{"formula": "second transition state for cleavage of the Si-N bond in the silicon nitride cluster model Si(NH2)3-NH2 by aqueous OH⁻", "case": "3 further explicit waters, etchant at 1 mol/L, associative path; at this point: H transfer", "xc": "ωB97M-V/SMD//B3LYP-D4", "Si-N Wiberg bond order (bond to the leaving group)": 0.51, "intrinsic atomic orbital charge on the central Si [e]": 1.70, "intrinsic atomic orbital charge on the leaving N [e]": -0.90}